Relaxed structures from a DFT study of Al on Sn's site next to Ta on Sn's site in SnO2 (P42/mnm)

They can include metastable forms and reference structures, such as a clean host or a free molecule. Learned potentials proposed many of the starting structures, and made any amorphous part.

A periodic cell (AlO80Sn38Ta, charge +1, net moment 1 μB), relaxed in HSE06:
120
Lattice="9.5091 -4.7546 -6.3757 -4.7546 -9.5091 6.3757 -9.5091 4.7546 -6.3757" pbc="T T T"
O 0.902 -0.904 -11.071
O 1.449 -3.308 -9.558
O -1.407 -1.418 -9.562
O -3.29 1.457 -9.558
O -3.833 -5.673 -7.972
O -0.914 -3.816 -7.971
O 3.857 -3.83 -7.98
Sn 2.383 -2.394 -7.971
O -3.808 -0.902 -7.973
O 0.898 -0.898 -7.965
O -5.669 0.916 -7.967
Sn -2.339 -2.334 -7.944
Sn -4.753 -9.508 -6.355
O -3.312 -8.055 -6.362
O -1.465 -6.209 -6.384
O 3.297 -6.205 -6.377
Sn 0.001 -4.759 -6.38
Sn -4.743 -4.741 -6.378
Sn 4.758 -4.749 -6.374
O -3.271 -3.273 -6.379
O 1.462 -3.313 -6.388
O 6.248 -3.316 -6.375
O -6.208 -1.46 -6.377
O -1.367 -1.355 -6.376
Al 0.097 -0.099 -6.42
Sn -4.751 -0.007 -6.375
O -8.063 1.451 -6.363
O -3.288 1.459 -6.372
O 0.896 -0.897 -4.879
O -0.949 -8.581 -4.775
O 3.836 -8.584 -4.78
Sn -7.123 -7.124 -4.777
Sn -2.375 -7.114 -4.779
Sn 2.373 -7.129 -4.783
Sn 7.127 -7.137 -4.78
O -3.832 -5.674 -4.778
O 0.905 -5.686 -4.778
O 5.691 -5.669 -4.777
O -5.671 -3.831 -4.789
O -0.917 -3.833 -4.786
O 3.834 -3.823 -4.783
Sn -7.139 -2.381 -4.785
Sn 2.355 -2.363 -4.793
Sn -2.33 -2.347 -4.808
O -8.604 -0.932 -4.785
O -3.808 -0.913 -4.791
O -5.663 0.926 -4.781
Sn -7.138 2.368 -4.774
O -5.651 -8.607 -4.686
O -1.465 -10.963 -3.182
Sn -0.021 -9.492 -3.175
Sn 4.774 -9.495 -3.193
O -3.34 -8.096 -3.184
O 1.447 -8.051 -3.186
O 6.234 -8.027 -3.169
O -6.2 -6.205 -3.18
O -1.485 -6.229 -3.163
O 3.299 -6.209 -3.187
Sn -9.512 -4.763 -3.191
Sn -0.014 -4.766 -3.185
Sn 4.753 -4.751 -3.193
Sn -4.744 -4.731 -3.19
O -8.056 -3.306 -3.189
O -3.275 -3.277 -3.204
O 1.433 -3.285 -3.192
O -10.993 -1.475 -3.207
O -6.209 -1.459 -3.194
O -1.44 -1.42 -3.205
Sn 0.085 -0.085 -3.187
Sn -9.527 -0.018 -3.19
Sn -4.746 -0.011 -3.194
O -3.252 1.433 -3.22
Ta -4.76 -9.502 -3.096
Sn 2.409 -11.904 -1.604
O 0.936 -10.441 -1.608
O -5.634 -8.629 -1.618
O -0.955 -8.603 -1.581
O 3.835 -8.594 -1.599
Sn -2.427 -7.164 -1.565
Sn -7.121 -7.134 -1.593
Sn 2.375 -7.133 -1.595
O -8.6 -5.681 -1.587
O -3.849 -5.686 -1.596
O 0.912 -5.677 -1.591
O -10.458 -3.835 -1.608
O -5.668 -3.824 -1.594
O -0.926 -3.827 -1.592
Sn -11.901 -2.375 -1.601
Sn -7.135 -2.377 -1.596
Sn -2.373 -2.368 -1.598
Sn 2.386 -2.402 -1.587
O -8.603 -0.933 -1.6
O -3.818 -0.915 -1.595
O 0.941 -0.944 -1.56
O -1.449 -10.98 -0.013
O 3.329 -10.987 0
Sn 0.006 -9.527 -0.005
O -3.411 -8.135 0.002
O 1.453 -8.061 -0.005
O -10.981 -6.207 0.011
O -6.211 -6.21 0.003
O -1.488 -6.235 -0.001
Sn -0.017 -4.766 0.001
Sn -9.541 -4.734 -0.011
Sn -4.75 -4.746 -0.001
O -8.062 -3.299 -0.002
O -3.293 -3.293 -0.004
O -1.445 -1.446 0.015
O -5.645 -8.617 1.423
O 0.925 -10.438 1.593
O -0.935 -8.61 1.584
Sn -2.41 -7.179 1.567
Sn -7.2 -7.055 1.579
O -3.834 -5.681 1.586
O -8.625 -5.641 1.593
O -0.927 -3.829 1.597
O -1.483 -10.956 3.186
O -3.344 -8.061 3.169
O -6.179 -6.24 3.155
O -5.645 -8.616 4.758

A periodic cell (AlO80Sn38Ta), relaxed in HSE06:
120
Lattice="9.5091 -4.7546 -6.3757 -4.7546 -9.5091 6.3757 -9.5091 4.7546 -6.3757" pbc="T T T"
Sn -0.001 0 -12.741
O 0.895 -0.902 -11.067
O 1.44 -3.305 -9.556
O -1.418 -1.412 -9.562
O -3.294 1.46 -9.559
Ta -0.001 0 -9.445
O -3.82 -5.671 -7.967
O -0.923 -3.827 -7.974
O 3.838 -3.827 -7.976
Sn 2.368 -2.379 -7.968
O -3.827 -0.901 -7.979
O 0.887 -0.891 -7.973
O -5.694 0.93 -7.968
Sn -2.347 -2.335 -7.941
O -3.303 -8.062 -6.36
O -1.459 -6.216 -6.378
O 3.293 -6.202 -6.375
Sn -0.003 -4.756 -6.379
Sn -4.735 -4.744 -6.374
Sn 4.747 -4.737 -6.371
O -3.279 -3.273 -6.371
O 1.457 -3.313 -6.389
O 6.234 -3.306 -6.367
O -6.21 -1.454 -6.378
O -1.381 -1.38 -6.397
Sn -4.756 0.01 -6.38
O -8.083 1.468 -6.368
O -3.306 1.467 -6.39
Al -0.001 0 -6.318
O 0.888 -0.893 -4.879
O -0.925 -8.601 -4.774
O 3.848 -8.575 -4.779
Sn -7.118 -7.127 -4.775
Sn -2.366 -7.134 -4.779
Sn 2.376 -7.132 -4.782
Sn 7.119 -7.13 -4.779
O -3.825 -5.684 -4.778
O 0.904 -5.689 -4.779
O 5.678 -5.663 -4.774
O -5.671 -3.833 -4.786
O -0.923 -3.834 -4.786
O 3.817 -3.812 -4.783
Sn -7.133 -2.377 -4.784
Sn -2.326 -2.322 -4.809
Sn 2.33 -2.339 -4.795
O -8.594 -0.922 -4.786
O -3.823 -0.905 -4.791
O -5.683 0.923 -4.782
Sn -7.147 2.372 -4.775
O -5.652 -8.608 -4.692
O -1.463 -10.969 -3.184
Sn 0.016 -9.53 -3.191
Sn 4.77 -9.501 -3.187
O -3.339 -8.097 -3.186
O 1.46 -8.06 -3.187
O 6.23 -8.028 -3.168
O -6.196 -6.205 -3.181
O -1.478 -6.236 -3.168
O 3.293 -6.204 -3.187
Sn -9.517 -4.758 -3.19
Sn -0.017 -4.763 -3.187
Sn -4.735 -4.736 -3.191
Sn 4.737 -4.734 -3.191
O -8.055 -3.301 -3.191
O -3.283 -3.277 -3.211
O 1.43 -3.29 -3.195
O -10.983 -1.478 -3.211
O -6.21 -1.454 -3.191
O -1.448 -1.446 -3.184
Sn -9.531 -0.019 -3.191
Sn -4.748 0.003 -3.19
Sn -0.001 0 -3.247
O -3.277 1.445 -3.193
Sn 2.399 -11.893 -1.596
O 0.938 -10.439 -1.592
O -5.643 -8.618 -1.597
O -0.929 -8.608 -1.603
O 3.841 -8.586 -1.592
Sn -2.409 -7.174 -1.565
Sn -7.124 -7.13 -1.593
Sn 2.376 -7.132 -1.594
O -8.594 -5.682 -1.6
O -3.833 -5.683 -1.599
O 0.911 -5.677 -1.592
O -10.432 -3.839 -1.587
O -5.664 -3.82 -1.597
O -0.937 -3.838 -1.591
Sn -11.885 -2.385 -1.6
Sn -7.133 -2.377 -1.595
Sn -2.381 -2.37 -1.6
Sn 2.353 -2.371 -1.596
O -8.602 -0.935 -1.597
O -3.833 -0.915 -1.587
O 0.909 -0.915 -1.6
O -1.45 -10.977 -0.015
O 3.327 -10.977 0.007
Sn 0 -9.52 -0.004
O -3.376 -8.13 -0.021
O 1.453 -8.056 -0.002
O -10.991 -6.203 0.009
O -6.214 -6.196 -0.013
O -1.478 -6.236 0.005
Sn -9.503 -4.772 0.005
Sn -4.754 -4.754 -0.003
Sn -0.022 -4.765 0.002
O -8.049 -3.308 0.001
O -3.298 -3.293 -0.002
O -1.453 -1.448 0.016
O -5.644 -8.617 1.497
O 0.927 -10.432 1.594
O -0.933 -8.604 1.585
Sn -7.087 -7.17 1.581
Sn -2.43 -7.188 1.566
O -8.573 -5.697 1.593
O -3.833 -5.675 1.589
O -0.931 -3.825 1.598
O -1.48 -10.955 3.183
O -3.309 -8.064 3.192
O -6.187 -6.22 3.18
O -5.665 -8.594 4.776

A periodic cell (AlO80Sn38Ta, charge +1, net moment 1 μB), relaxed in DD-r2SCAN (24.3% exact exchange):
120
Lattice="9.4416 -4.7208 -6.343 -4.7208 -9.4416 6.343 -9.4416 4.7208 -6.343" pbc="T T T"
O 0.897 -0.898 -11.015
O 1.436 -3.285 -9.506
O -1.401 -1.407 -9.512
O -3.268 1.446 -9.505
O -3.807 -5.633 -7.928
O -0.91 -3.785 -7.928
O 3.827 -3.799 -7.936
Sn 2.366 -2.375 -7.927
Sn -2.323 -2.317 -7.899
O -3.78 -0.895 -7.929
O 0.894 -0.894 -7.921
O -5.631 0.914 -7.923
O 1.449 -3.289 -6.352
Al 0.097 -0.098 -6.387
Sn -4.722 -9.438 -6.32
O -3.292 -7.996 -6.327
O -1.454 -6.16 -6.349
O 3.275 -6.157 -6.341
Sn -4.712 -4.705 -6.342
Sn 0 -4.723 -6.344
Sn 4.723 -4.712 -6.338
O -3.253 -3.251 -6.343
O 6.2 -3.291 -6.339
O -6.163 -1.445 -6.341
O -1.358 -1.343 -6.34
Sn -4.717 -0.005 -6.339
O -8.008 1.44 -6.327
O -3.268 1.449 -6.334
O 3.805 -8.519 -4.753
Sn -2.36 -7.059 -4.752
Sn 2.355 -7.076 -4.755
Sn 7.073 -7.086 -4.753
O -3.805 -5.632 -4.751
O 0.9 -5.645 -4.751
O 5.651 -5.629 -4.75
O -5.636 -3.8 -4.761
O -0.913 -3.802 -4.758
O 3.804 -3.79 -4.754
Sn -7.09 -2.362 -4.757
Sn -2.315 -2.328 -4.781
Sn 2.337 -2.344 -4.766
O -8.542 -0.925 -4.758
O -3.779 -0.906 -4.763
O 0.889 -0.89 -4.849
O -5.625 0.923 -4.753
O -5.616 -8.54 -4.663
O -0.947 -8.514 -4.748
Sn -7.075 -7.07 -4.749
Sn -7.088 2.353 -4.746
O -1.455 -10.881 -3.163
Sn -0.025 -9.42 -3.155
Sn 4.738 -9.426 -3.173
O -3.316 -8.034 -3.167
O 1.433 -7.993 -3.167
O -6.156 -6.158 -3.16
O 3.277 -6.161 -3.168
Sn -9.446 -4.727 -3.171
Sn -4.712 -4.695 -3.17
Sn -0.015 -4.73 -3.165
Sn 4.719 -4.715 -3.173
O -8.003 -3.282 -3.169
O -3.256 -3.254 -3.185
O 1.42 -3.261 -3.172
O -10.915 -1.46 -3.188
O -6.164 -1.444 -3.174
O -1.431 -1.406 -3.186
Sn 0.085 -0.085 -3.163
Sn -9.461 -0.015 -3.171
Sn -4.712 -0.009 -3.175
O -3.234 1.424 -3.2
Ta -4.727 -9.433 -3.079
O 6.185 -7.971 -3.149
O -1.473 -6.179 -3.142
Sn 2.389 -11.816 -1.593
O 0.929 -10.367 -1.597
O -5.598 -8.564 -1.6
O -0.951 -8.537 -1.57
O 3.803 -8.528 -1.588
Sn -7.071 -7.083 -1.58
Sn -2.411 -7.11 -1.552
Sn 2.357 -7.08 -1.584
O -8.538 -5.641 -1.575
O -3.822 -5.645 -1.585
O 0.908 -5.635 -1.579
O -10.388 -3.803 -1.597
O -5.632 -3.793 -1.582
O -0.922 -3.794 -1.581
Sn -11.819 -2.355 -1.591
Sn -7.085 -2.358 -1.585
Sn 2.368 -2.384 -1.575
Sn -2.358 -2.349 -1.587
O -8.54 -0.926 -1.589
O -3.791 -0.908 -1.583
O 0.936 -0.938 -1.546
O -1.438 -10.898 -0.01
O 3.305 -10.904 0.003
Sn 0.005 -9.457 -0.001
O -3.389 -8.075 0.005
O 1.439 -8.003 -0.002
O -10.902 -6.159 0.015
O -6.167 -6.162 0.008
O -1.476 -6.184 0.002
Sn -9.476 -4.696 -0.008
Sn -4.719 -4.711 0.002
Sn -0.018 -4.729 0.004
O -8.009 -3.274 0.001
O -3.274 -3.27 -0.002
O -1.436 -1.432 0.018
O -5.614 -8.547 1.431
O 0.918 -10.363 1.588
O -0.932 -8.544 1.58
Sn -2.394 -7.125 1.561
Sn -7.155 -6.999 1.576
O -8.567 -5.598 1.589
O -3.808 -5.641 1.581
O -0.923 -3.798 1.591
O -6.136 -6.19 3.142
O -1.472 -10.874 3.173
O -3.325 -8.002 3.155
O -5.608 -8.55 4.736

A periodic cell (AlO80Sn38Ta), relaxed in DD-r2SCAN (24.3% exact exchange):
120
Lattice="9.4416 -4.7208 -6.343 -4.7208 -9.4416 6.343 -9.4416 4.7208 -6.343" pbc="T T T"
Sn 0 0 -12.676
O 0.893 -0.898 -11.014
O 1.428 -3.282 -9.506
O -1.409 -1.404 -9.513
O -3.271 1.447 -9.509
Ta 0 0 -9.397
O -3.791 -5.633 -7.924
O -0.917 -3.797 -7.933
O 3.809 -3.798 -7.934
Sn 2.352 -2.362 -7.926
Sn -2.33 -2.32 -7.899
O -3.797 -0.897 -7.937
O 0.884 -0.887 -7.927
O -5.655 0.925 -7.926
O 1.447 -3.292 -6.355
O -1.369 -1.369 -6.362
O -3.285 1.455 -6.356
O -3.28 -8.006 -6.326
O -1.445 -6.169 -6.345
O 3.272 -6.155 -6.341
Sn -4.7 -4.71 -6.34
Sn -0.001 -4.722 -6.345
Sn 4.714 -4.703 -6.338
O -3.257 -3.252 -6.336
O 6.188 -3.284 -6.333
O -6.163 -1.442 -6.344
Sn -4.721 0.009 -6.346
Al 0 0 -6.284
O -8.026 1.455 -6.335
O 3.82 -8.512 -4.753
Sn -2.347 -7.082 -4.754
Sn 2.36 -7.081 -4.756
Sn 7.068 -7.081 -4.754
O 0.901 -5.651 -4.753
O -3.795 -5.645 -4.752
O -5.633 -3.804 -4.761
O -0.917 -3.805 -4.761
O 3.789 -3.783 -4.757
Sn -7.081 -2.36 -4.758
Sn -2.308 -2.305 -4.783
Sn 2.316 -2.324 -4.769
O -8.53 -0.917 -4.76
O -3.793 -0.901 -4.765
O 0.885 -0.889 -4.85
O -5.644 0.918 -4.756
O -5.614 -8.543 -4.671
O -0.919 -8.537 -4.749
Sn -7.068 -7.075 -4.75
O 5.639 -5.625 -4.749
Sn -7.095 2.354 -4.75
O -1.45 -10.889 -3.166
Sn 0.017 -9.462 -3.173
Sn 4.736 -9.434 -3.169
O -3.312 -8.038 -3.17
O 1.448 -8.005 -3.17
O 6.184 -7.974 -3.15
O -6.149 -6.159 -3.163
O -1.463 -6.188 -3.15
O 3.272 -6.158 -3.17
Sn -9.449 -4.723 -3.173
Sn -4.701 -4.702 -3.173
Sn -0.016 -4.728 -3.169
Sn 4.704 -4.7 -3.173
O -8 -3.279 -3.173
O -3.261 -3.256 -3.193
O 1.42 -3.268 -3.178
O -10.902 -1.465 -3.193
O -6.163 -1.442 -3.173
O -1.435 -1.434 -3.166
Sn -9.462 -0.019 -3.173
Sn -4.714 0.002 -3.173
Sn 0 0 -3.229
O -3.255 1.434 -3.175
Sn 2.382 -11.808 -1.587
O 0.934 -10.366 -1.583
O -5.605 -8.554 -1.585
O -0.924 -8.544 -1.594
O 3.812 -8.524 -1.582
Sn -7.073 -7.08 -1.583
Sn -2.391 -7.121 -1.556
Sn 2.36 -7.081 -1.585
O -8.53 -5.644 -1.591
O -3.804 -5.644 -1.589
O 0.908 -5.639 -1.582
O -10.359 -3.81 -1.578
O -5.625 -3.791 -1.588
O -0.93 -3.809 -1.581
Sn -11.8 -2.368 -1.59
Sn -7.081 -2.36 -1.586
Sn -2.363 -2.353 -1.59
Sn 2.338 -2.355 -1.587
O -8.538 -0.929 -1.588
O -3.803 -0.911 -1.578
O 0.905 -0.91 -1.591
O -1.436 -10.897 -0.013
O 3.305 -10.897 0.008
Sn 0 -9.451 -0.003
O -3.352 -8.073 -0.019
O 1.442 -8 -0.001
O -10.91 -6.157 0.01
O -1.464 -6.189 0.007
O -6.168 -6.15 -0.012
Sn -9.435 -4.738 0.005
Sn -4.719 -4.72 -0.002
Sn -0.021 -4.731 0.003
O -7.993 -3.286 0.002
O -3.276 -3.273 -0.002
O -1.441 -1.436 0.017
O -5.606 -8.553 1.493
O 0.923 -10.359 1.587
O -0.928 -8.541 1.578
Sn -7.037 -7.118 1.574
Sn -2.413 -7.136 1.56
O -8.51 -5.659 1.586
O -3.804 -5.637 1.583
O -0.926 -3.796 1.591
O -1.466 -10.875 3.168
O -3.286 -8.008 3.177
O -6.141 -6.173 3.165
O -5.626 -8.531 4.752

A periodic cell (AlO80Sn38Ta, charge +1, net moment 1 μB), relaxed in HSEsol:
120
Lattice="9.4363 -4.7181 -6.3447 -4.7181 -9.4363 6.3447 -9.4363 4.7181 -6.3447" pbc="T T T"
O 0.894 -0.896 -11.014
O 1.435 -3.281 -9.508
O -1.4 -1.406 -9.514
O -3.265 1.446 -9.508
O -3.804 -5.628 -7.929
O -0.909 -3.781 -7.929
O 3.825 -3.796 -7.938
Sn 2.362 -2.372 -7.929
Sn -2.325 -2.315 -7.902
O -3.78 -0.893 -7.931
O 0.891 -0.891 -7.923
O -5.629 0.914 -7.925
O 1.449 -3.287 -6.353
Al 0.087 -0.089 -6.386
Sn -4.719 -9.432 -6.323
O -3.289 -7.992 -6.327
O -1.454 -6.158 -6.35
O 3.271 -6.154 -6.342
Sn -4.708 -4.703 -6.343
Sn 0 -4.72 -6.345
Sn 4.719 -4.708 -6.34
O 6.198 -3.289 -6.34
O -3.25 -3.247 -6.344
O -6.162 -1.445 -6.343
O -1.36 -1.34 -6.341
Sn -4.717 -0.004 -6.341
O -8.005 1.443 -6.329
O -3.264 1.447 -6.338
O 0.887 -0.888 -4.854
O 3.804 -8.516 -4.754
Sn -7.07 -7.068 -4.751
Sn -2.357 -7.057 -4.753
Sn 2.353 -7.072 -4.756
Sn 7.069 -7.08 -4.754
O -3.803 -5.629 -4.751
O 0.897 -5.641 -4.752
O 5.646 -5.623 -4.751
O -5.632 -3.799 -4.762
O -0.913 -3.8 -4.76
O 3.801 -3.788 -4.756
Sn -7.086 -2.36 -4.758
Sn -2.316 -2.327 -4.781
Sn 2.334 -2.341 -4.767
O -8.538 -0.923 -4.759
O -3.782 -0.906 -4.764
O -5.622 0.923 -4.755
O -5.61 -8.538 -4.661
O -0.943 -8.513 -4.749
Sn -7.085 2.352 -4.748
O -1.455 -10.876 -3.164
Sn -0.022 -9.419 -3.157
Sn 4.736 -9.421 -3.173
O -3.314 -8.029 -3.167
O 1.433 -7.988 -3.168
O -6.152 -6.156 -3.161
O 3.273 -6.158 -3.169
Sn -9.44 -4.725 -3.172
Sn -4.709 -4.692 -3.171
Sn -0.015 -4.726 -3.166
Sn 4.714 -4.711 -3.174
O -7.997 -3.279 -3.17
O -3.253 -3.251 -3.185
O 1.419 -3.257 -3.174
O -10.908 -1.46 -3.187
O -6.163 -1.444 -3.175
O -1.434 -1.405 -3.186
Sn 0.079 -0.078 -3.173
Sn -9.455 -0.014 -3.171
Sn -4.711 -0.009 -3.175
O -3.227 1.42 -3.2
Ta -4.723 -9.429 -3.08
O 6.182 -7.965 -3.149
O -1.472 -6.177 -3.143
Sn 2.388 -11.81 -1.593
O 0.929 -10.361 -1.597
O -5.592 -8.561 -1.6
O -0.951 -8.536 -1.57
O 3.802 -8.526 -1.588
Sn -7.066 -7.08 -1.582
Sn -2.408 -7.106 -1.555
Sn 2.356 -7.076 -1.584
O -8.533 -5.638 -1.576
O -3.82 -5.641 -1.585
O 0.906 -5.631 -1.579
O -10.38 -3.803 -1.596
O -5.628 -3.791 -1.582
O -0.921 -3.793 -1.581
Sn -11.811 -2.355 -1.59
Sn -7.081 -2.356 -1.585
Sn 2.364 -2.38 -1.577
Sn -2.356 -2.346 -1.587
O -8.538 -0.924 -1.589
O -3.791 -0.906 -1.583
O 0.931 -0.933 -1.552
O -1.438 -10.893 -0.01
O 3.304 -10.9 0.003
Sn 0.005 -9.452 -0.001
O -3.388 -8.068 0.006
O 1.438 -7.997 -0.002
O -10.898 -6.156 0.015
O -6.162 -6.16 0.006
O -1.476 -6.183 0.002
Sn -9.467 -4.697 -0.006
Sn -4.716 -4.707 0.002
Sn -0.018 -4.726 0.005
O -8.002 -3.273 0.002
O -3.271 -3.265 -0.001
O -1.435 -1.431 0.019
O -5.603 -8.548 1.418
O 0.918 -10.357 1.589
O -0.931 -8.541 1.58
Sn -2.392 -7.119 1.564
Sn -7.139 -7.006 1.575
O -8.557 -5.6 1.589
O -3.803 -5.634 1.582
O -0.922 -3.796 1.592
O -6.129 -6.191 3.143
O -1.473 -10.868 3.173
O -3.321 -7.994 3.157
O -5.605 -8.545 4.737

A periodic cell (AlO80Sn38Ta), relaxed in HSEsol:
120
Lattice="9.4363 -4.7181 -6.3447 -4.7181 -9.4363 6.3447 -9.4363 4.7181 -6.3447" pbc="T T T"
Sn 0 0 -12.679
O 0.89 -0.896 -11.012
O 1.427 -3.28 -9.508
O -1.408 -1.402 -9.516
O -3.268 1.448 -9.512
Ta 0 0 -9.401
O -3.789 -5.629 -7.927
O -0.916 -3.796 -7.935
O 3.808 -3.796 -7.936
Sn 2.35 -2.36 -7.928
Sn -2.329 -2.318 -7.901
O -3.796 -0.895 -7.939
O 0.882 -0.885 -7.929
O -5.651 0.924 -7.928
O 1.447 -3.29 -6.356
O -1.368 -1.368 -6.366
O -3.282 1.456 -6.358
O -3.278 -8.001 -6.327
O -1.446 -6.167 -6.346
O 3.269 -6.152 -6.343
Sn -4.697 -4.708 -6.341
Sn -0.002 -4.719 -6.347
Sn 4.711 -4.7 -6.339
O 6.187 -3.282 -6.334
O -3.254 -3.249 -6.338
O -6.16 -1.442 -6.346
Sn -4.719 0.01 -6.347
Al 0 0 -6.291
O -8.022 1.456 -6.336
O 0.883 -0.887 -4.854
O -0.917 -8.534 -4.75
O 3.82 -8.507 -4.755
Sn -7.063 -7.071 -4.75
Sn -2.345 -7.078 -4.754
Sn 2.359 -7.077 -4.758
Sn 7.063 -7.076 -4.754
O -3.794 -5.642 -4.753
O 0.898 -5.647 -4.754
O -5.629 -3.803 -4.762
O -0.916 -3.804 -4.762
O 3.787 -3.781 -4.758
Sn -7.077 -2.359 -4.759
Sn -2.306 -2.303 -4.785
Sn 2.314 -2.321 -4.77
O -8.526 -0.915 -4.762
O -3.792 -0.899 -4.766
O -5.64 0.917 -4.757
Sn -7.092 2.353 -4.75
O -5.608 -8.541 -4.668
O 5.635 -5.62 -4.75
O -1.451 -10.884 -3.167
Sn 0.017 -9.458 -3.174
Sn 4.734 -9.429 -3.17
O -3.311 -8.034 -3.171
O 1.449 -7.999 -3.17
O 6.181 -7.968 -3.151
O -6.146 -6.156 -3.164
O -1.463 -6.186 -3.151
O 3.269 -6.155 -3.17
Sn -9.443 -4.721 -3.173
Sn -4.697 -4.698 -3.174
Sn -0.016 -4.726 -3.17
Sn 4.701 -4.697 -3.174
O -7.994 -3.276 -3.174
O -3.257 -3.252 -3.195
O 1.419 -3.265 -3.178
O -10.897 -1.466 -3.195
O -6.161 -1.442 -3.174
O -1.435 -1.433 -3.167
Sn -9.457 -0.019 -3.174
Sn -4.711 0.003 -3.173
Sn 0 0 -3.231
O -3.252 1.434 -3.176
Sn 2.382 -11.801 -1.587
O 0.933 -10.36 -1.583
O -5.6 -8.551 -1.585
O -0.923 -8.541 -1.595
O 3.811 -8.52 -1.582
Sn -7.068 -7.076 -1.583
Sn -2.389 -7.118 -1.557
Sn 2.359 -7.077 -1.585
O -8.526 -5.64 -1.591
O -3.802 -5.64 -1.59
O 0.907 -5.634 -1.582
O -10.352 -3.809 -1.578
O -5.62 -3.789 -1.589
O -0.929 -3.807 -1.582
Sn -11.793 -2.367 -1.591
Sn -7.077 -2.359 -1.586
Sn -2.362 -2.351 -1.591
Sn 2.336 -2.353 -1.587
O -8.535 -0.929 -1.589
O -3.802 -0.909 -1.578
O 0.903 -0.908 -1.592
O -1.436 -10.892 -0.013
O 3.304 -10.892 0.009
Sn 0.001 -9.446 -0.003
O -3.35 -8.068 -0.021
O 1.442 -7.994 -0.001
O -10.906 -6.154 0.011
O -1.464 -6.187 0.006
O -6.166 -6.146 -0.012
Sn -9.429 -4.736 0.006
Sn -4.716 -4.717 -0.002
Sn -0.021 -4.728 0.003
O -7.987 -3.284 0.002
O -3.273 -3.269 -0.001
O -1.441 -1.435 0.018
O -5.601 -8.549 1.491
O 0.922 -10.352 1.588
O -0.926 -8.538 1.578
Sn -7.032 -7.115 1.575
Sn -2.412 -7.133 1.559
O -8.505 -5.656 1.587
O -3.802 -5.632 1.583
O -0.924 -3.795 1.592
O -1.466 -10.87 3.169
O -3.283 -8.003 3.178
O -6.138 -6.171 3.166
O -5.621 -8.528 4.753
